Simulation summary

Compound; Symmetry; System; Theory; Electron affinity [eV]; experimental value
monoclinic Cu₂ZnSiSe₃S (1 1 1̄) surface; Cm; terminated by half a plane of Zn, with S beneath, from the bulk band edges; r2SCAN; 4.14; -
Te3SeO8; P-1; (101) surface, ending in O over O, Se, O, Te (out of Te2O), TeO (out of Te2O), 2 O, O, O and Te, from the bulk band edges; r²SCAN+rVV10; 3.35; -
triclinic AgMoF₆ (0 1 0) surface; P1̄; F-terminated, with 2 F beneath, from the bulk band edges; r²SCAN+U; 5.77; -
triclinic ordered GeSe₀.₈₇₅S₀.₁₂₅ (1̄ 1 2) surface; P1̄; Se₃S-terminated, with 4 Se beneath, from the bulk band edges; r²SCAN+rVV10; 4.25; -
monoclinic Ga2S3; Cc; (010) surface, ending in Ga over GaS3, from the bulk band edges; HSE06; 3.72; -
tetragonal TlEuMo₂O₈ (2 0 1) surface; P4/nnc; terminated by O (out of Mo₂O₂), with O, half a plane of Mo₂O₂, O, O, TlEu, O, O, O, Mo₂O (out of Mo₂O₂) and O beneath, from the bulk band edges; HSE06; 5.81; -
monoclinic Cr₂P₅O₁₆ (0 0 1) surface; P2/c; O-terminated, with O and P beneath, from the bulk band edges; r2SCAN; 8.16; -
epsilon-Fe₂O₃ (0 1 0) surface; -; O-terminated, with half a plane of O and Fe beneath, from the bulk band edges; r²SCAN+U; 4.90; Fe2O3 (α, R-3c): electron affinity 4.5 eV
beta-Ca2SiO4; P21/c; (010) surface, ending in half a plane of Ca2O2 over CaO2, Si, 2 O, Si, CaO2 and Ca2O2, from the bulk band edges; r2SCAN; -0.61; -
triclinic Ge₂O₃F₂ (1 1 0) surface; P1̄; terminated by half a plane of F, with GeF beneath, from the bulk band edges; r2SCAN; 5.58; -
tetragonal La₂MgTe₄ (1 1 0) surface; I4̄2d; terminated by half a plane of Mg, with LaTe beneath, from the bulk band edges; r²SCAN+rVV10; 3.30; -
orthorhombic K₂HgCl₄·H₂O (0 0 1) surface; Pbam; K₂Cl₂-terminated, with HgO beneath, from the bulk band edges; r2SCAN; 3.03; -
triclinic Ag₂Cu(NO₃)₄ (0 0 1) surface; P1̄; terminated by O (out of NO), with half a plane of O, N (out of NO), O, N (out of NO) and O beneath, from the bulk band edges; HSE06; 5.37; -
triclinic CaGe₂O₅ (1 0 0) surface; -; O-terminated, with Ca beneath, from the bulk band edges; r2SCAN; 4.23; -
Li3AuS2; Ibam; (011) surface, ending in half a plane of Li over S, from the bulk band edges; r2SCAN; 2.84; -
triclinic Tl₃SbS₄ (0 0 1) surface; P1̄; Tl-terminated, with S beneath, from the bulk band edges; HSE06; 3.17; -